low-density amorphous InGaZnO4 (5.53 g/cm³), O atom (neighbours Ga at 1.98 Å (which has 4 O), Zn at 2.01 Å (4 O), In at 2.09 Å (5 O), Zn at 2.22 Å (5 O); 2.31 Å from the defect) at an O vacancy holding one H (charge -1; as H on metal; the missing O was bonded to 2 In and 1 Ga; nearest metals In at 1.4 Å, In at 2.1 Å, Ga at 2.7 Å, Ga at 3.2 Å and Zn at 3.2 Å) by LAK on r2SCAN geometries (remark: such values missed their lab check; a learned potential made the glass; it may ionize in a larger cell; metals trap two of the electrons, and in HSE06 such forms are almost never as stable as charge +1; the sign means little, as η is near 1) → ¹⁷O quadrupolar coupling constant C_Q 3.41 MHz, EFG tensor asymmetry 0.97